Simulation summary

| compound | system | theory | remark | average reaction energy from zero to this coverage [eV] |
|---|---|---|---|---|
| initially bare TiN(111), ending in Ti, after replacing 1.1 N per nm² by 3 Cl each | reaction N(surface) + 3/2 Cl2(g) → 3 Cl(surface) + 1/2 N2(g), 0.93 nm² cell | RPBE//r2SCAN+rVV10 | not checked against measurements; its electronic state is in doubt | -7.11 |
| Si₀.₅Ge₀.₅(100)-(2×1), with one Cl on each dimer atom, after replacing 0.8 Cl per nm² by F | reaction Cl(surface) + HF(g) → F(surface) + HCl(g), 1.23 nm² cell | (RPA+rSE)@PBEsol//r2SCAN+rVV10 | r2SCAN+rVV10 missed its lab check on metals; one random arrangement of the alloy | -0.24 |